Computed values

Task: estimate the r²SCAN result for B replacing Si paired with Sc replacing Si in 4H-silicon carbide in P63mc (4H structure, charge state 0, at the silicon site coordinated by 4 carbon atoms at 1.88 to 1.89 Å).
Answer: Bader charge of C (one atom 1.4 Å from the defect's centre) -1.97 e, Bader charge of C (one atom 2.2 Å from the defect's centre) -2.60 e, Bader charge of C (one atom 2.3 Å from the defect's centre) -2.60 e, Bader charge of C (mean over 2 atoms 2.6 Å from the defect's centre) -2.60 e, Bader charge of Si (one atom 2.6 Å from the defect's centre) 2.73 e and Bader charge of Si (one atom 2.7 Å from the defect's centre, the lower in value of 2 sorts there) 2.64 e

Q: What does r²SCAN on r²SCAN+rVV10 geometries give for a C atom (in C9H17N2O3Zr; bonded to 3 H and N; one of 4 alike) of the adsorbed product of the step O-Zr(C5H5)(NMe2)2* + O3 → O-Zr(NMe2)2(C5H5O3)* (earlier: ZrCp(NMe2)3 binds at O-H and loses NMe2 as HNMe2) on α-cristobalite SiO2(101) with 4.9 single silanols per nm² (coverage 0.61 per nm²) (remark: the product may have lower forms)?
A: The Bader charge of C (ground state) is 0.27 e, the Bader charge of C (with the core hole, counting its charge) is -0.76 e, the adsorbate's gain of Bader electrons with the core hole (which overstates the charge transfer) is 0.08 and the range of the initial-state C 1s shifts over the like atoms (highest less lowest) is 0.29 eV.

Q: What does r²SCAN on r²SCAN+rVV10 geometries give for a C atom (in C8H25HfN4; bonded to 3 H and N; C-N 1.46 Å; one of 2 alike) of reacted Hf(NMe2)4 (turned into C8H25HfN4 (with H from the slab, on O)) on Si0.5Ge0.5(100), with OH on each dimer's Si and H on its Ge, on alternate sides of the row (coverage 0.82 per nm²) (remark: one random arrangement of the alloy; other products may be lower)?
A: The Bader charge of C (ground state) is 0.35 e, the Bader charge of C (with the core hole, counting its charge) is -0.77 e, the adsorbate's gain of Bader electrons with the core hole (which overstates the charge transfer) is 0.10 and the range of the initial-state C 1s shifts over the like atoms (highest less lowest) is 0.08 eV.

Q: What does r²SCAN on r²SCAN+rVV10 geometries give for a C atom (in C6H18N3Ti; bonded to 3 H and N; C-N 1.44 Å) of the adsorbed product of the step Ti(NMe2)4 → Ti(NMe2)3* + NMe2* on clean (110) surface of tantalum (adsorbate coverage of 0.81 per nm²) (remark: the product may have lower forms)?
A: The Bader charge of C (ground state) is 0.32 e.

Task: estimate the r²SCAN on r²SCAN+rVV10 geometries result for a C atom (bonded to O and Mo; one of 6 alike) of intact adsorbed Mo(CO)6 on amorphous HfO2 with 6.7 F per nm² (coverage 0.84 per nm²) (remark: one small patch, and a learned potential made the glass; the surface is metastable, as it has a lower form).
Answer: Bader charge of C (ground state) 0.92 e, Bader charge of C (with the core hole, counting its charge) 0.40 e, adsorbate's gain of Bader electrons with the core hole (which overstates the charge transfer) 0.06 and range of the initial-state C 1s shifts over the like atoms (highest less lowest) 0.49 eV

Q: What does r²SCAN on r²SCAN+rVV10 geometries give for a C atom (in C12H33N4Zr; bonded to 3 H and C; C-C 1.51 Å) of reacted Zr(NEtMe)4 (turned into C12H33N4Zr (with H from the slab, on O)) on amorphous Al2O3 with 7.2 OH per nm² (coverage 0.45 per nm²) (remark: one small patch, and a learned potential made the glass; the surface is metastable, as it has a lower form; other products may be lower)?
A: The Bader charge of C (ground state) is -0.02 e, the Bader charge of C (with the core hole, counting its charge) is -1.13 e and the adsorbate's gain of Bader electrons with the core hole (which overstates the charge transfer) is 0.07.